1. FeBi2 [I4/mcm]: LDA (VWN) net magnetic moment 0.74 μB/atom
2. Au<sub>2</sub>Ca<sub>2</sub>CoNiP<sub>4</sub> [C222, no. 21]: HSE net magnetic moment 0.18 μB/atom